First-principles data

We ran PBEsol on a (001) thin film of Ta₄NbC₅ (about 9 Å thick, with titanium in place of the outermost tantalum) and found that its E_vac − EF is 4.00 eV.

When the (100) surface of La2Ir2Pt2P3 [I-4m2] (8.2 Å film) is calculated with HISS, the E_vac − EF is 4.15 eV.

When an isolated sheet of ZrTi₃S₄Se₄ is calculated with PBEsol, the E_vac − EF is 5.45 eV.

When V₂WSi₆ (001) [C222] (19.1 Å thick layer) is calculated with OFR2, the E_vac − EF is 4.12 eV.

We ran PBEsol on the (001) surface of BaIr4Ge6 [I-42m] (4.5 Å film) and found that its E_vac − EF is 4.81 eV.

When RbK₂P (110) [Fm3̄m] (8.4 Å thick layer) is calculated with LDA (remark: doubtful), the E_vac − EF is 2.78 eV.

When ReFeP (010) [Pnma] (7.5 Å thick layer) is calculated with LDA, the E_vac − EF is 4.88 eV.

When Sr₂CuO₂ClBr (100) [I4mm] (9.8 Å thick layer) is calculated with r²SCAN, the E_vac − EF is 4.26 eV.

We ran mBEEF on CaNiSb₂ (100) [P4/nmm] (8.6 Å thick layer) (remark: doubtful) and found that its E_vac − EF is 4.15 eV.

We ran BEEF-vdW on a (101̄0) thin film of AuGa (about 10 Å thick, with silicon in place of the outermost gallium) and found that its E_vac − EF is 4.91 eV.

We ran PBEsol on Y₃AuAl₃Ge₂ (101̄0) [P6̄2m] (6.0 Å thick layer) and found that its E_vac − EF is 3.04 eV.

When a substitutional Pb impurity at the Ag site (PbAg) in a sheet of AgAuCl₄ (site fraction 1/6) is calculated with r²SCAN, the E_vac − EF is 5.95 eV.

When a (110) thin film of Ba₅Mg₄Ga (t_film ≈ 9 Å, surface ∥ parent {110}_cubic, outermost Ga → Ge) is calculated with r²SCAN, the E_vac − EF is 2.53 eV.

We ran TASK on BaCd (110) [Pm3̄m] (8.8 Å thick layer) and found that its E_vac − EF is 1.71 eV.

We ran PBEsol on the (001) surface of Se [Cmcm] (11.3 Å film) and found that its E_vac − EF is 4.75 eV. Experimentally, Se (grey, P3121) has a work function of 5.9 eV.

We ran PBEsol on FeNiSe₄ (001) [P2₁/c] (11.5 Å thick layer) and found that its E_vac − EF is 4.77 eV.